First-principles data

Q: What does RPBE on r2SCAN geometries give for one impact of a neutral 50 eV Ar atom on F-exchanged α-quartz SiO2(0001) (9.7 geminal silanols per nm², 6.3 OH→F exchanges per nm²) (impacting along the normal, in-plane distances 0.42 Å from the uppermost F and 1.70 Å from H 0.1 Å below the top, at 0 K, when the force on the projectile peaks) (remark: not checked against measurements; one trajectory, not a mean)?
A: The potential energy U, with U = 0 for the slab at rest and the projectile infinitely far away is 18.06 eV.

Task: estimate the r2SCAN+rVV10 on r2SCAN geometries result for one impact of a neutral 15 eV Ar atom on Cl-modified Si(100) (10.2 Cl nm⁻² added to the bare p(2×2) buckled-dimer reconstruction) (incident at 0° to the surface normal, trajectory 1.55 Å and 1.81 Å from two Cl atoms at depths of 0.7 Å and 1.9 Å below the top respectively, 0 K slab, snapshot at peak projectile force) (remark: not checked against measurements; one trajectory, not a mean).
Answer: potential energy U, with U = 0 for the slab at rest and the projectile infinitely far away 3.71 eV

Q: What does RPBE on r2SCAN geometries give for one impact of a neutral 35 eV Ar atom on single-layer WSe2 nanosheet (normal incidence, aimed 0.1 Å from the highest atom (Se), path passing 0.10 Å from Se at the top and 1.81 Å from W 1.7 Å below the top, slab at 0 K, at peak force on the projectile) (remark: not checked against measurements; one trajectory, not a mean)?
A: The potential energy U, with U = 0 for the slab at rest and the projectile infinitely far away is 24.06 eV.

Q: What does RPBE on r2SCAN geometries give for one impact of a neutral 25 eV Ar atom on β polymorph of Si3N4 with 6.0 OH and 6.0 NH per nm² on its (0001) facet (incident along the normal, aimed at a point 0.1 Å from the highest Si atom, on a line that passes 0.96 Å from O 1.2 Å above the top and 1.84 Å from H 1.1 Å above the top, slab at 0 K, at the moment of the greatest force on the projectile) (remark: not checked against measurements; one trajectory, not a mean)?
A: The potential energy U, with U = 0 for the slab at rest and the projectile infinitely far away is 6.52 eV.

Task: estimate the HSE06 on r2SCAN geometries result for one impact of a neutral 15 eV Ar atom on bare amorphous Al2O3 (incident along the normal, aimed at a point 0.1 Å from the highest atom, which is O, on a line that passes 0.10 Å from O at the top and 1.49 Å from Al 0.5 Å below the top, slab at 0 K, at the moment of the greatest force on the projectile) (remark: not checked against measurements; one trajectory, not a mean; a learned potential made the glass).
Answer: potential energy U, with U = 0 for the slab at rest and the projectile infinitely far away 5.45 eV

Task: estimate the DFT-r2SCAN result for one impact of a neutral 25 eV Ar atom on initially bare W(110), after adding 14.2 F per nm² (incident along the normal, on a line that passes 1.68 Å from F 1.6 Å above the top and 1.37 Å from F 1.3 Å above the top, slab at 0 K, at the moment of the greatest force on the projectile) (remark: not checked against measurements; one trajectory, not a mean).
Answer: potential energy U, with U = 0 for the slab at rest and the projectile infinitely far away 14.95 eV

Task: estimate the RPBE on r2SCAN geometries result for one impact of a neutral 50 eV Ar atom on fluorinated m-HfO2(-111) (18.3 F nm⁻²) after 4.6 nm⁻² O → 2 F exchanges (perpendicular incidence, aimed 0.1 Å off the highest Hf atom, path 1.35 Å from F (1.2 Å above the top) and 1.67 Å from F (1.0 Å above the top), substrate at 0 K, at maximum force on the projectile) (remark: not checked against measurements; one trajectory, not a mean).
Answer: potential energy U, with U = 0 for the slab at rest and the projectile infinitely far away 34.59 eV

Task: estimate the DFT-r2SCAN result for one impact of a neutral 50 eV Ar atom on clean (110) surface of molybdenum (normal incidence, impact parameter 0.87 Å to a topmost Mo and 0.84 Å to a second Mo 2.1 Å below the top, T = 0 K, at maximum force on the projectile) (remark: not checked against measurements; one trajectory, not a mean).
Answer: potential energy U, with U = 0 for the slab at rest and the projectile infinitely far away 25.20 eV